Calculated properties

triclinic copper tungstate(110), 3.4 Å thick film / PBEsol (remark: not the ground state) / largest spin moment on one atom 0.587 μB